Computed values

| compound | system | method | remark | result |
|---|---|---|---|---|
| (101) surface of α-cristobalite SiO2 with a single-silanol density of 4.9 nm⁻² | etch step (*O)3Si(NH2) + HF(g) → (*O)2SiF(NH2) + *OH (HF breaking the Si-O back bond), cell area 1.63 nm² | HSE06-D3(BJ)//r2SCAN+rVV10 | r2SCAN+rVV10 missed its lab check on barriers; a higher saddle may lie on the way | activation energy from the adsorbed state 1.55 eV; saddle-point energy relative to the separated-reactant asymptote 0.74 eV; back-reaction barrier 0.44 eV |
| β-Si3N4(0001) surface with 6.0 NH2 groups and 6.0 NH groups per nm² | etch step (*N)2(*NH)SiH + HF(g) + H2O(g) → (*N)2(*NH)SiF + H2(g) + H2O(g) (HF replacing H, with H2O as the proton's relay), cell area 1.50 nm² | HSE06-D3(BJ)//r2SCAN+rVV10 with a CCSD(T) cluster correction | r2SCAN+rVV10 missed its lab check on barriers; a higher saddle may lie on the way | activation energy from the adsorbed state 2.32 eV; saddle-point energy relative to the separated-reactant asymptote 1.16 eV; reverse barrier from the adsorbed products 3.15 eV |
| Si(111), with one F on each top Si atom | etch step (*Si)3Si• + COF2(g) → (*Si)3SiF + COF(g) (the dangling bond taking F from COF2), 1.15 nm² cell | HSE06-D3(BJ)//r2SCAN+rVV10 with a ωB97M-V cluster correction | r2SCAN+rVV10 missed its lab check on barriers; semilocal DFT tends to lower or remove radicals' barriers | activation energy from the adsorbed state 1.56 eV; saddle-point energy relative to the separated reactants 1.32 eV; reverse barrier from the adsorbed products 1.85 eV; effective activation energy E_a,eff (largest uphill climb from any state to a later one, desorption included) 1.56 eV |